DFT results

When the Rh2O3(II)-type gallium sesquioxide (100) surface (3.7 Å film) is calculated with hybrid DFT (HSE06), the surface energy is 1.28 J/m2.